| formula | case | theory | remark | Ga 2p core-level shift (CLS) from the mean Ga binding energy in the pristine film [eV] |
|---|---|---|---|---|
| amorphous InGaZnO4 of low density (4.75 g/cm³) | Ga atom (neighbours O at 1.82, 1.84 and 1.88 Å; H at 1.73 Å; nearest metal Zn at 2.96 Å; 1.7 Å from the defect) at an O vacancy holding one H (charge +1; as H on metal; the missing O was bonded to 2 Ga and 1 Zn; nearest metals Ga at 1.7 Å, Ga at 1.9 Å, Zn at 2.3 Å, Ga at 3.6 Å and In at 3.8 Å) | HSE06 ΔSCF on r2SCAN geometries | not checked against measurements; a learned potential made the glass; without the cell's charged background, about 0.2 eV higher per unit of positive charge | 0.61 |